Simulation summary

| compound | symmetry | case | method | remark | result |
|---|---|---|---|---|---|
| ZrCuGe2 | P4/nmm | (111) surface | r2SCAN | - | surface formation energy 1.48 J/m2 |
| rhombohedral Al2 C2 Hf1 N2 Zr1(01-12) slab | R-3m | - | r2SCAN | - | surface formation energy 1.53 J/m2 |
| monoclinic Po1 S6 Se5 W6 | C2/m | - | r²SCAN+D4 | - | mass density 8.70 g/cm^3 |
| triclinic barium ruthenium oxide (Ba5Ru6O24) | P-1 | - | r2SCAN | the magnetic order is undecided | maximum local moment m_max 0.79 μB; magnetization 0.11 T; magnitude of the spin polarization at the Fermi level 90 %; energy of the lowest non-ferromagnetic order relative to the ferromagnetic state -1 meV per magnetic atom |
| PbGeO4 | I41/a | - | r2SCAN | - | volume per atom 11.3 Å³ per atom |
| trigonal Ba1 Nb1 O6 Sb1 | P312 | - | r2SCAN | - | mass density 5.23 g/cm^3; E_compound − E_competing phases 47 meV/atom; cohesive energy 5.67 eV/atom |
| tetragonal As4 Cu1 In1 Si2 | I-4 | - | r²SCAN+rVV10 | - | volume per atom 22.0 Å³ per atom |
| monoclinic scandium gallium oxide (ScGaO3) | C2/m | - | r2SCAN | - | mass density 4.59 g/cm^3; E_compound − E_competing phases 0 meV/atom; cohesive energy 6.05 eV/atom |